Be₄PoSe₃ (space group P3m1, no. 156), Hᵢ defect
functional: a hydrogen-like model (on r²SCAN+rVV10's band mass)
remark: a hydrogen-like estimate
defect's acceptor level, above the valence-band top: 0.09 eV
defect's deepest level, from the nearer band edge: 0.09 eV

IrInP6 (space group Pn-3)
functional: r2SCAN meta-GGA
shear modulus: 77 GPa
Young's modulus: 191 GPa

In8Ga3AlAs12 (space group I-4)
functional: the study of doping limits (r²SCAN, against HSE06's band edges)
p-type doping limit above the valence-band top: -0.44 eV
n-type doping limit below the conduction-band bottom: -0.92 eV

Ta₃Ru₄Cu₂ (space group I4/mmm, no. 139)
functional: r2SCAN meta-GGA
energy of formation: -0.26 eV per atom